Cu4RbS3 (P4/mmm) by DFT-r2SCAN -> S p contribution to the DOS at the Fermi level 48 %
NbPbS3 (Pc) by DFT-r2SCAN -> S p contribution to the DOS at the Fermi level 57 %